a-InGaZnO₄ obtained at a quenching rate of 270 K ps⁻¹, In atom (bonded to 6 O; 3.84 Å from the defect) at an O vacancy holding two H (charge +2; as one H on metal and a hydroxyl; the missing O was bonded to 2 In, 1 Ga and 1 Zn; nearest metals Ga at 1.7 Å, Zn at 2.2 Å, In at 2.3 Å, In at 2.3 Å and In at 3.7 Å) / DFT-r2SCAN (remark: such values missed their lab check, which had only other elements; a learned potential made the glass; the sign means little, as η is near 1) / ¹¹⁵In NMR quadrupolar coupling parameter C_Q -155 MHz / asymmetry parameter of the nuclear quadrupole interaction 0.98